DFT results

silicon (110) surface, fully hydrogen-terminated with one H per top Si atom, after adsorbing 1.6 HF per nm², removal of one surface atom as SiF2(g), in-plane supercell area: 1.25 nm2 / RPBE//r2SCAN+rVV10 (remark: not checked against measurements; a rebuilt layer, which a real surface needn't reach; an upper bound) / energy cost of removal at the easiest site found, with any ligands abstracted from the surface 1.08 eV
GaP (#216), under (111)[11-2] shear, all other stress components relaxed / RPBE (remark: not checked against measurements; another distortion may set in much earlier) / γ_eng at τ_peak 35 %
Cu(100) (clean surface), O atom (bonded to H, and to 4 Cu of the surface) of intact adsorbed OH, adsorption density 0.99 nm⁻² / r2SCAN on r2SCAN+rVV10 geometries / ground-state Bader charge of O -1.27 e / q_Bader(O) with the core hole (hole charge included) -0.90 e / change in adsorbate Bader electron population from the ground state to the core-hole state (overestimates electron transfer) 0.46
MoC (#187), platinum diffusing by the vacancy mechanism, on the Mo sublattice, in a pair with one Mo vacancy / RPBE on r2SCAN geometries (remark: not checked against measurements) / E_b(solute–vacancy), with E_b > 0 for attraction 0.77 eV
Ta substituting for Al at the Σ5 (310)[001] symmetric tilt grain boundary in L12 Al3Sc, 0.95 solute atoms per nm² / r2SCAN (remark: not checked against measurements) / segregation energy at the most favourable site relative to the corresponding bulk Al3Sc site, negative if bound -1.51 eV
reaction AlH2(acac)* → AlH(acac)* + H* on Al-terminated Ni2Al3(10-11), acac: acetylacetonate / rev-vdW-DF2 (remark: this method missed its lab check; a bond is so stretched that an adsorbate may be little more than its pieces) / energy barrier for the surface reaction from the adsorbed initial state 0.41 eV
F-43m ZnSe with [Na_Zn] = 1.4×10²¹ cm⁻³ (6.25% of Zn sites), periodically repeated neutral dopants, lattice constants fixed at the undoped r2SCAN values, no SOC / HSE06 on r2SCAN geometries (remark: not checked against measurements) / folding-corrected band slope dE/dk at the Fermi surface relative to the undoped band's 0.85 / unfolded spectral weight at the Fermi level 79 % / Na character of the band at the Fermi surface 0.4 % / replaced-atom character of the undoped band at the Fermi surface 1.2 %
a single Mn adatom on Rh(111) under 1.5% of biaxial compression / r2SCAN+rVV10 (remark: this method missed its lab check on metal adatoms; the slab's magnetism may be an artefact) / ΔE_ads from the free atom (negative = exothermic) -3.687 eV